First-principles data

Calculations on the wet-chemical oxidation of the Ge-Ge bond in a Ge(OH)F₂-GeH₃ cluster representing germanium by aqueous PAA (peracetic acid) (1 M etchant, +3 explicit H2O, multi-step oxidation) with ωB97M-V/C-PCM//B3LYP-D4 (remark: this method missed its lab check; in ωB97M-V/SMD it lies below a neighboring minimum, so is no barrier from that side) yield a Gibbs energy of the second transition state relative to the separated reactants (H transfer, 25 °C) of 44.5 kJ/mol.

With ωB97M-V/C-PCM//B3LYP-D4, we obtain for the aqueous cleavage of the Si-Br bond of Si(SiH3)3-Br (a cluster model of silicon after a halogen's etch) by HF (3 further explicit waters, etchant at 1 mol/L, associative path) (remark: this method missed its lab check; no saddle was found, so a constrained structure stands in for it) a Gibbs energy of the second transition state relative to the separated reactants (Si-Br breaks, 25 °C) of 7.2 kJ/mol.